bare Ge(100) slab with p(2×2) dimer buckling, surface Ge atom (bonded to 3 Ge, and to Mg of the adsorbate; 0.3 Å below the adsorbate-free surface's top heavy atom) beside intact adsorbed MgCp2, surface concentration Γ = 0.78 nm⁻² by r2SCAN ΔSCF on r2SCAN+rVV10 geometries (remark: its lab check passed, but had no case like this; partly dissociated, with a bond stretched by over 18%; a 3p hole stands in for the 3d one) -> BE(Ge 3d5/2) relative to E_vac of the surface prior to adsorption (single-line experimental calibration) 33.35 eV, EB(Ge 3d5/2) − EB(substrate Ge 3d5/2) -0.45 eV, ΔBE_initial(Ge 3d5/2) vs. substrate peak -0.50 eV, ΔBE_final(Ge 3d5/2) vs. substrate peak 0.05 eV